Task: estimate the DFT (r2SCAN) result for Al₅HfNi (P4/mmm, no. 123).
Answer: phonon-limited resistivity at 300 K 16 μΩ cm

Task: estimate the DFT-PBEsol result for Ni₂SnY₂ (Immm, no. 71).
Answer: phonon-limited resistivity at 300 K 36 μΩ cm

Q: What does DFT-PBEsol give for TaV₂W₃ (Amm2, no. 38)?
A: The phonon-limited resistivity at 300 K is 9 μΩ cm.

Task: estimate the DFT (r2SCAN) result for CaCu (Cmcm, no. 63) (with the lattice vectors of SrCu).
Answer: phonon-limited resistivity at 300 K 12 μΩ cm

Q: What does DFT (r2SCAN) give for N₄Sc₃Zr (Cmmm, no. 65) (with the lattice vectors of Sc₃TiN₄)?
A: The phonon-limited resistivity at 300 K is 9 μΩ cm.

Q: What does DFT-PBEsol give for Mo₄N₆VZr (R3, no. 146)?
A: The phonon-limited resistivity at 300 K is 38 μΩ cm.

Q: What does DFT-PBEsol give for ZrNi4Cu (F-43m)?
A: The phonon-limited resistivity at 300 K is 15 μΩ cm.

Task: estimate the DFT (r2SCAN) result for Cu₅W (P-62m, no. 189) (with the lattice vectors of WRu₅).
Answer: phonon-limited resistivity at 300 K 46 μΩ cm

Task: estimate the DFT (r2SCAN) result for AgCa (Cmcm, no. 63).
Answer: phonon-limited resistivity at 300 K 11 μΩ cm

Q: What does DFT-PBEsol give for ScRh3 (Pm-3m)?
A: The phonon-limited resistivity at 300 K is 14 μΩ cm.

Task: estimate the DFT (r2SCAN) result for Mo₅Ta (Cmmm, no. 65).
Answer: phonon-limited resistivity at 300 K 6 μΩ cm

Task: estimate the DFT-PBEsol result for Al₅Ti₃ (P4/mmm, no. 123).
Answer: phonon-limited resistivity at 300 K 36 μΩ cm